Computed values

Crystal & Symmetry & Case & Functional & Density of electronic states g(E) within roughly 0.4 eV on either side of the Fermi level [states/eV per atom] \\
\hline
Pt$_{2}$B & P6$_{3}$/mmc & Ir on the Pt site, 25% Ir-doped & WC & 0.501 \\
Ti$_{2}$CSn MAX phase & P6$_{3}$/mmc & Pb on the Sn site, 1/8 substitution & DFT (LDA) & 0.493 \\
nickel disilicide & Fm$\bar{3}$m & In on the Si site, 1/16 substitution & DFT (PBEsol) & 0.289 \\
HfZrTiN3 & P3m1 & Bi substituting for Zr, 1 in 4 & DFT (r2SCAN) & 0.335 \\